Calculated properties

Compound, Symmetry, System, Method, Remark, Result
Y4Al2O, -, "(100) surface slab, ~11 Å thick, indexed on the ordered crystal's axes", HSE06, -, calculated band gap Eg 0.00 eV
CaY2Te3, Immm, -, PET-MAD-S 1.6 (machine-learned potential), -, GH 19.87 GPa; Hill-averaged Young's modulus 52.70 GPa; νH 0.326; polycrystalline longitudinal sound velocity 3.744 km s⁻¹; polycrystalline transverse sound velocity 1.901 km s⁻¹; ΘD (elastic) 203.6 K
IrCo4Ni3, P3m1, -, HSE12s, -, calculated band gap Eg 0.00 eV
GaAl6P6As, R3m, "neutral F interstitial, 42-atom cell, from the pure elements", MS1, doubtful: it includes the strain energy of another functional's geometry, formation energy -1.54 eV